Calculated properties

crystal, space group, theory, remark, hole conductivity effective mass (directional harmonic mean) [m0]
MgHg4S4Se, R3m, mBJ, -, 0.333
AlB4N5, R3m, GFN1-xTB (tight binding), -, 2.795
Sc2InAlN4, R-3m, DFT-r2SCAN, -, 0.647
ZnAt2, I-42d, rev-vdW-DF2, -, 0.420
MgHg2Se3, P63mc, DFT-r2SCAN, doubtful: the gap is so narrow that the bands may be inverted, 0.084
CsClF6, R-3, DFT (LDA), -, 3.039
CdZrSeO6, P312, LAK, -, 2.886
SrSnSSe, Pmm2, TASK, -, 0.178
Ag2PbGeCl6, R3, EV93, doubtful, 5.432
BaTeI, Immm, rVV10, doubtful, 1.242
LuSb2O4Cl, P4/mmm, r2SCAN+D3(BJ), -, 0.780
Ag2ZnSiSTe3, Cm, rMS-RPBEl, -, 0.502